Computed values

When the point defect Pd_Sn in rutile SnO2 (in its lowest form at each charge) is calculated with HSEsol (remark: the supercell may bias an open shell's anisotropy; not checked against measurements), the change in formation energy per unit tensile biaxial strain in the (001) plane for charge state -1 with the Fermi level at the valence band maximum is 37 meV/% and the strain derivative of the defect formation energy under uniaxial tension along [100], charge state -1, Fermi level at the VBM is 7 meV/%. We ran DD-r2SCAN on the point defect Cd_Ga in beta-Ga2O3 (in its lowest form at each charge) (remark: the supercell may bias an open shell's anisotropy; not checked against measurements) and found that its change in formation energy per unit tensile biaxial strain in the (001) plane for charge state +1 with the Fermi level at the valence band maximum is -188 meV/% and its strain derivative of the defect formation energy under uniaxial tension along [100], charge state +1, Fermi level at the VBM is -31 meV/%. We ran DD-r2SCAN on the (Sn_Hf–Cu_i) defect complex in monoclinic HfO2 [P21/c] (in its lowest form at each charge) (remark: the supercell may bias an open shell's anisotropy; not checked against measurements) and found that its change in formation energy per unit tensile biaxial strain in the (001) plane for charge state +2 with the Fermi level at the valence band maximum is -91 meV/% and its strain derivative of the defect formation energy under uniaxial tension along [100], charge state +2, Fermi level at the VBM is -21 meV/%. When the (Ge_Zr–Ti_Zr) defect complex in m-ZrO2 (in its lowest form at each charge) is calculated with DD-r2SCAN (remark: the pair may not be bound; the supercell may bias an open shell's anisotropy; not checked against measurements), the change in formation energy per unit tensile biaxial strain in the (001) plane for charge state -3 with the Fermi level at the valence band maximum is -167 meV/% and the strain derivative of the defect formation energy under uniaxial tension along [100], charge state -3, Fermi level at the VBM is -194 meV/%.